## hexagonal VN in P-6m2, Mn impurity, rich limits from the elemental reference phases or the onset of spontaneous vacancy formation, neglecting secondary compound phases
r2SCAN meta-GGA results
remark: this method missed its lab check
equilibrium activation energy Q for diffusion via V vacancies in the V-rich limit, measured from its lowest-energy site: 6.77 eV
activation energy for V-vacancy-mediated diffusion at equilibrium under N-rich conditions, referenced to the most stable site: 4.07 eV

## trigonal V2N in P-31m, Na impurity, rich limits from the elemental reference phases or the onset of spontaneous vacancy formation, neglecting secondary compound phases
RPBE on r²SCAN geometries results
remark: the same calculation in r2SCAN missed its lab check
equilibrium activation energy Q for diffusion via V vacancies in the V-rich limit, measured from its lowest-energy site: 4.74 eV
activation energy for V-vacancy-mediated diffusion at equilibrium under N-rich conditions, referenced to the most stable site: 3.47 eV